HSE06 predicts that orthorhombic Rb$_{2}$HfO$_{3}$ (rubidium hafnium oxide) [Pnma] has a computed band gap E$_{g}$ of 5.05 eV. r2SCAN predicts that tetragonal Zn$_{2}$VO$_{4}$ (zinc vanadium oxide) [P4$_{1}$22] has a computed band gap E$_{g}$ of 0.46 eV. DD-r²SCANH with spin-orbit coupling gives tetragonal Mg$_{2}$Cd$_{3}$Se$_{5}$ (magnesium cadmium selenide) [I$\bar{4}$m2] a computed band gap E$_{g}$ of 2.71 eV. HSE06 gives monoclinic TlSb (thallium antimonide) [C2/m] a computed band gap E$_{g}$ of 0.00 eV. HSE06 gives matlockite-type CaClF a computed band gap E$_{g}$ of 7.29 eV. HSE06 gives tetragonal Cd$_{2}$ZnTe$_{2}$Se [I$\bar{4}$m2] a computed band gap E$_{g}$ of 1.54 eV. HSE06 predicts that orthorhombic YScSe$_{3}$ (yttrium scandium selenide) [Pnma] has a computed band gap E$_{g}$ of 2.16 eV. r2SCAN gives monoclinic Pb$_{3}$ZnTa$_{2}$O$_{9}$ (lead zinc tantalum oxide) [Cm] a computed band gap E$_{g}$ of 3.13 eV. HSE06 gives wadeite-type Rb$_{2}$ZrSi$_{3}$O$_{9}$ a computed band gap E$_{g}$ of 6.66 eV. HSE06 predicts that Ba2B4Se13 [P21/c] has a computed band gap E$_{g}$ of 2.25 eV. HSE06 predicts that CaBi2Se4 [R-3m] has a computed band gap E$_{g}$ of 1.19 eV. HSE06 gives monoclinic Ca$_{2}$Hf$_{3}$O$_{8}$ (calcium hafnium oxide) [C2/m] a computed band gap E$_{g}$ of 5.82 eV. HSE06 predicts that Nd2Pt2O7 [Fd-3m] (remark: 4f levels left out) has a computed band gap E$_{g}$ of 2.70 eV. r²SCANh gives monoclinic Ba$_{4}$Ce$_{2}$In$_{2}$O$_{11}$ (barium cerium indium oxide) [Pm] a computed band gap E$_{g}$ of 3.37 eV. HSE06 predicts that tetragonal Ca$_{4}$Te$_{3}$Se [P$\bar{4}$m2] has a computed band gap E$_{g}$ of 3.21 eV. r2SCAN predicts that Cu2HgSiTeS3 [Cm] has a computed band gap E$_{g}$ of 0.52 eV. r²SCAN+rVV10 predicts that monoclinic MoTeSe [Cm] has a computed band gap E$_{g}$ of 0.93 eV. DD-r²SCANH with spin-orbit coupling gives monoclinic Ca$_{2}$Ta$_{2}$O$_{7}$ (calcium tantalum oxide) [C2/m] a computed band gap E$_{g}$ of 7.92 eV. HSE06 gives rhombohedral In$_{3}$SnO$_{6}$ (indium tin oxide) [R$\bar{3}$] a computed band gap E$_{g}$ of 0.00 eV. HSE06+D3 predicts that La2TeS2 [P-3m1] has a computed band gap E$_{g}$ of 2.57 eV. HSE06 predicts that Hg2Zn2TeS3 [C2] has a computed band gap E$_{g}$ of 1.31 eV. HSE06 predicts that rhombohedral Y$_{3}$VO$_{6}$ (yttrium vanadium oxide) [R$\bar{3}$] has a computed band gap E$_{g}$ of 3.09 eV. HSE06 predicts that monoclinic Sm$_{2}$Ge$_{2}$O$_{7}$ [C2/m] (remark: 4f levels left out) has a computed band gap E$_{g}$ of 5.73 eV. r2SCAN predicts that cubic Mn$_{2}$Co$_{21}$B$_{6}$ (manganese cobalt boride) [Fm$\bar{3}$m] has a computed band gap E$_{g}$ of 0.00 eV. HSE06 predicts that CsCuZrSe3 [Cmcm] has a computed band gap E$_{g}$ of 1.03 eV. HSE06 predicts that triclinic BaSbSe$_{2}$F [P$\bar{1}$] has a computed band gap E$_{g}$ of 1.88 eV. r2SCAN predicts that Tb2IrZn [P21/m] (remark: 4f levels left out) has a computed band gap E$_{g}$ of 0.00 eV. r2SCAN gives tetragonal LiScO$_{2}$ (lithium scandium oxide) [I4$_{1}$/amd] a computed band gap E$_{g}$ of 4.51 eV. r²SCANh gives ilmenite-type CuVO$_{3}$ [R$\bar{3}$] a computed band gap E$_{g}$ of 1.34 eV. B3LYP gives MgZn2S3 [Cmc21] a computed band gap E$_{g}$ of 3.91 eV. HSE06 with spin-orbit coupling predicts that HgZnTeS [R3m] has a computed band gap E$_{g}$ of 0.36 eV. HSE06 gives chalcopyrite ZnSnAs2 [I-42d] a computed band gap E$_{g}$ of 0.76 eV. Experimentally, ZnSnAs2 (I-42d) has a band gap of 0.73 eV.